Calculated properties

Compound, System, Functional, Remark, Result
a shorted capacitor of tetragonal (P4mm) PbZr0.5Ti0.5O3 (001) between Au(001) electrodes, "16 cation planes thick, ending in (Zr,Ti)O2 below and PbO above, ordered alloy, fcc Au strained to fit the film, abrupt single-domain model, at the bottom electrode", LDA on r2SCAN+rVV10 geometries, the same calculation in r2SCAN+rVV10 missed its lab check; sensitive to the k-mesh; includes any change in the interface's bonding, Φ_n(P away from electrode) − Φ_n(P toward electrode) 1.18 eV
"short-circuited metal-insulator-metal stack (metal: Pd(001), insulator: wurtzite Al₀.₆₇Sc₀.₃₃N(0001))", "8 cation planes thick, ordered alloy with zigzag chains of the rarer cation, fcc Pd strained to fit the film, abrupt single-domain model", RPBE on r2SCAN+rVV10 geometries, the same calculation in r2SCAN+rVV10 missed its lab check; the electrode is strained by up to 6.7%; an electrode reconstructed; includes any change in the interface's bonding, Φ_n(P away from electrode) − Φ_n(P toward electrode) 0.51 eV
polar orthorhombic HfO₂(111) thin film (space group Pca2_1) with nickel (111) top and bottom electrodes shorted together, "6 cation planes thick, fcc Ni strained to fit the film, abrupt single-domain model, polarization counted from cubic fluorite", PBEsol with a finer k-mesh on r2SCAN+rVV10 geometries, the same calculation in r2SCAN+rVV10 missed its lab check; includes any change in the interface's bonding, Φ_n(P away from electrode) − Φ_n(P toward electrode) -0.03 eV
short-circuited CoSi₂(001)/Hf₀.₅Zr₀.₅O₂(001)/CoSi₂(001) capacitor with a ferroelectric Pca2_1 film and Si-terminated electrodes, "8 cation planes thick, ordered alloy, fluorite-type CoSi2 strained to fit the film, abrupt single-domain model, polarization counted from cubic fluorite, with 1 O removed for each outermost cation at its top interface, at the top electrode", r2SCAN+rVV10, this method missed its lab check; the electrode is strained by up to 5.1%; electrons in the film probably pin an interface's barrier; includes any change in the interface's bonding, Φ_n(P away from electrode) − Φ_n(P toward electrode) 1.08 eV
a shorted capacitor of polar (Pca21) Hf0.5Zr0.5O2 (001) between Ti-ended TiN(111) electrodes, "8 cation planes thick, ordered alloy, at +1% biaxial strain, rock-salt TiN strained to fit the film, abrupt single-domain model, polarization counted from cubic fluorite", RPBE on r2SCAN+rVV10 geometries, the same calculation in r2SCAN+rVV10 missed its lab check; includes any change in the interface's bonding, Φ_n(P away from electrode) − Φ_n(P toward electrode) 0.07 eV
(001)-oriented polar orthorhombic Hf₀.₅Zr₀.₅O₂ (space group Pca2_1) between short-circuited tantalum-terminated TaC(111) electrodes, "8 cation planes thick, ordered alloy, rock-salt TaC strained to fit the film, abrupt single-domain model, polarization counted from cubic fluorite", PBEsol on r2SCAN+rVV10 geometries, the same calculation in r2SCAN+rVV10 missed its lab check; includes any change in the interface's bonding, Φ_n(P away from electrode) − Φ_n(P toward electrode) -0.71 eV
(001)-oriented polar orthorhombic ZrO₂ (space group Pca2_1) between short-circuited tantalum-terminated TaC(111) electrodes, "8 cation planes thick, rock-salt TaC strained to fit the film, abrupt single-domain model, polarization counted from cubic fluorite", PBEsol on r2SCAN+rVV10 geometries, the same calculation in r2SCAN+rVV10 missed its lab check; includes any change in the interface's bonding, Φ_n(P away from electrode) − Φ_n(P toward electrode) -0.73 eV
"short-circuited metal-insulator-metal stack (metal: Ta(111), insulator: wurtzite Al₀.₈₆Sc₀.₁₄N(0001))", "8 cation planes thick, ordered alloy with zigzag chains of the rarer cation, bcc Ta strained to fit the film, abrupt single-domain model", r2SCAN+rVV10, this method missed its lab check; an electrode reconstructed; includes any change in the interface's bonding, Φ_n(P away from electrode) − Φ_n(P toward electrode) 0.06 eV; λ_eff of the electrode/film interface 0.002 Å